## tetragonal Rb3MnO4 in #121, under an applied pressure of 2 GPa
GGA-PBEsol results
largest single-site spin moment (m_max): 1.387 μ_B

## cubic ZrMn4In in #216, spin arrangement: tetrahedral
HSEsol results
theoretical VBM–CBM gap: 0.0 eV

## orthorhombic Sn2Si4C3Ge3 in #25
AM05 results
remark: doubtful: it includes the strain energy of another functional's geometry
E_f: 0.4 eV/atom

## Hf2CBi in P63/mmc
TPSS results
E_f: -0.7 eV/atom

## Ag6Pd in R-3
HSE results
theoretical VBM–CBM gap: 0.0 eV

## trigonal RuCo3Ni4Ge4 in #156
GGA-PBEsol results
average volume per atom: 12 Å^3/atom

## cubic PbCa3O4 in #221
HSE results
theoretical VBM–CBM gap: 1.6 eV

## cubic Y4C3 in #220, under an applied pressure of 1.5 GPa
r²SCAN results
hole effective mass (harmonic mean over directions): 0.206 m_e